Ti4SiN3 (P63/mmc), (10-10) surface, ending in Si (out of Ti2SiN2) over 2 Ti (out of Ti4N2), 2 N (out of Ti2SiN2), Ti2Si (out of Ti2SiN2), Ti2N2 (out of Ti4N2), Ti2N2 (out of Ti2SiN2) and Ti2SiN2 by r²SCAN -> outward shift δz of outer Si atoms with respect to mid-slab -0.20 angstrom
triclinic S3 V2 (001) surface (P-1, no. 2), outermost layer half a layer of S, subsurface V, 2 S, 2 V, 2 S, V, 2 S and V by r²SCAN -> outward shift δz of outer S atoms with respect to mid-slab 0.03 angstrom
monoclinic Na6 Sn2 Zn1 (31-1) surface (C2/m, no. 12), outermost layer Sn, subsurface Na by r²SCAN -> outward shift δz of outer Sn atoms with respect to mid-slab -0.23 angstrom
tetragonal Ge1 Hf1 S1 (001) surface (P4/nmm, no. 129), outermost layer S, subsurface Hf by r²SCAN -> outward shift δz of outer S atoms with respect to mid-slab 0.09 angstrom
cubic Ir2 Tm1 (311) surface (Fd-3m, no. 227), outermost layer half a layer of Ir, subsurface Tm by r²SCAN -> outward shift δz of outer Ir atoms with respect to mid-slab -0.32 angstrom
MoTe2 (Cmce), (001) surface, ending in Te over Mo, pattern: 1 of 2 that end so by r2SCAN+rVV10 -> outward shift δz of outer Te atoms with respect to mid-slab 0.00 angstrom
tetragonal Co3 Fe1 (110) surface (P4/mmm, no. 123), outermost layer Co3 Fe1, subsurface Co3 Fe1 by r²SCAN -> outward shift δz of outer Fe atoms with respect to mid-slab 0.02 angstrom, outward shift δz of outer Co atoms with respect to mid-slab -0.06 angstrom
RhSn2 (Cmce), (110) surface, ending in Sn over Rh by r²SCAN -> outward shift δz of outer Sn atoms with respect to mid-slab -0.01 angstrom
orthorhombic Ca1 Fe1 O3 (001) surface (Pnma, no. 62), outermost layer 2 O, subsurface O by r²SCAN -> outward shift δz of outer O atoms with respect to mid-slab -0.17 angstrom
cubic Al1 Au2 Zr1 (110) surface (Fm-3m, no. 225), outermost layer Al1 Au2 Zr1, subsurface Al1 Au2 Zr1 by r²SCAN -> outward shift δz of outer Au atoms with respect to mid-slab 0.15 angstrom, outward shift δz of outer Zr atoms with respect to mid-slab -0.12 angstrom, outward shift δz of outer Al atoms with respect to mid-slab -0.06 angstrom
α-Na₂UO₄ (110) surface, outermost layer Na, subsurface O by r²SCAN -> outward shift δz of outer Na atoms with respect to mid-slab -0.25 angstrom
orthorhombic Ge1 Rh1 Tm1 (100) surface (Pnma, no. 62), outermost layer half a layer of Tm, subsurface Rh by r²SCAN -> outward shift δz of outer Tm atoms with respect to mid-slab -0.20 angstrom
MoN (Pnma), (001) surface, ending in N over Mo by r²SCAN -> outward shift δz of outer N atoms with respect to mid-slab -0.27 angstrom
triclinic Be8 Na6 O11 (10-1) surface (P-1, no. 2), outermost layer Na, subsurface Na and O by r²SCAN -> outward shift δz of outer Na atoms with respect to mid-slab -0.35 angstrom
rock-salt YTe (110) surface (Fm-3m, no. 225), outermost layer YTe, subsurface YTe by r2SCAN+rVV10 -> outward shift δz of outer Y atoms with respect to mid-slab -0.31 angstrom, outward shift δz of outer Te atoms with respect to mid-slab 0.13 angstrom
monoclinic Bi1 Ga1 In2 S6 (20-1) surface (P2₁/m, no. 11), outermost layer S, subsurface BiS by r2SCAN+rVV10 -> outward shift δz of outer S atoms with respect to mid-slab 0.02 angstrom
rhombohedral Ba3 Ir1 La1 O6 (10-11) surface (R-3c, no. 167), outermost layer half a layer of Ir, subsurface O by r²SCAN -> outward shift δz of outer Ir atoms with respect to mid-slab -0.35 angstrom
orthorhombic Ag1 Cr1 F7 (001) surface (Pnma, no. 62), outermost layer 2 F (out of CrF₂), subsurface F, Cr (out of CrF₂), F, 2 F, F, Ag, Ag, F, 2 F, F, CrF₂, F, F and CrF₂ by r²SCAN -> outward shift δz of outer F atoms with respect to mid-slab -0.18 angstrom
rock-salt CaO (110) surface (Fm-3m, no. 225), outermost layer CaO, subsurface CaO by r²SCAN -> outward shift δz of outer Ca atoms with respect to mid-slab -0.10 angstrom, outward shift δz of outer O atoms with respect to mid-slab -0.14 angstrom
Ca3Cu2Al7 (R-3m), (01-12) surface, ending in 2 Al over Cu by r²SCAN -> outward shift δz of outer Al atoms with respect to mid-slab -0.08 angstrom
beta-NaFeO2-type CdGeN₂ (010) surface, outermost layer N, subsurface CdGe by r²SCAN -> outward shift δz of outer N atoms with respect to mid-slab 0.05 angstrom
BaZnSi (P63/mmc), (10-11) surface, ending in half a plane of Ba over Zn by r²SCAN -> outward shift δz of outer Ba atoms with respect to mid-slab -0.22 angstrom
orthorhombic B1 Cs1 Na2 O3 (011) surface (Pmmn, no. 59), outermost layer CsNa, subsurface O by r²SCAN -> outward shift δz of outer Cs atoms with respect to mid-slab 0.05 angstrom, outward shift δz of outer Na atoms with respect to mid-slab -0.31 angstrom
TaRh2 (Pnma), (013) surface, ending in TaRh2 over TaRh2 by r²SCAN -> outward shift δz of outer Ta atoms with respect to mid-slab -0.16 angstrom